Formula  Symmetry  System  Method  Result  expt.
WTeO6  R-3  -  r2SCAN  onset of the high-absorption region (α ≥ 10/μm) 3.245 eV; reflectance (589 nm) 19.00 %; refractive index at 589 nm 2.545; k at 589 nm 0.000; refractive index at 193 nm 1.272; k at 193 nm 1.258  -
rhombohedral HfS2 (hafnium disulphide)  R-3m  -  HSE06  calculated E_gap 1.80 eV  HfS2 (phase not stated): band gap = 1.96 eV (single crystal, 298 K, indirect, E perpendicular to c, optical transmission)
monoclinic Nb-Al compound NbAl6  C2/m  -  PBEsol  mean distance between the niobium site and the 12 closest atoms 2.829 Å  -
trigonal Ni-Pd-Cu-In compound Ni2Pd4Cu3In3  P3m1  at 9 GPa  PBEsol  average volume per atom 13.7 Å³/atom  -